First-principles data

crystal  system  functional  remark  result
dissociation step *CH3C(O)2CHC(CH3)O → *CH3C(CH)O + *CH3C(O)O on the (111) facet of Ir  -  optB88-vdW//rev-vdW-DF2  not checked against measurements  Δ_rE for separately adsorbed species -1.22 eV
B2 PdCu  after r2SCAN structural relaxation  r²SCAN  -  ρλ at constant λ 9.82 ×10⁻¹⁶ Ω m²
*CH3CH(CH3)N → *CH3C(CH3)N + *H on theta-CuAl2(001) (Al-terminated)  -  r2SCAN+rVV10//rev-vdW-DF2  not checked against measurements  Δ_rE for separately adsorbed species 0.99 eV
the reaction Al(CH3)3* + RhCl(PF3)2* → Al(CH3)3Cl* + Rh(PF3)2* on Al/Rh-terminated RhAl(110)  -  RPBE//rev-vdW-DF2  only an estimate, as no saddle converged  activation energy relative to the separately adsorbed reactants 0.44 eV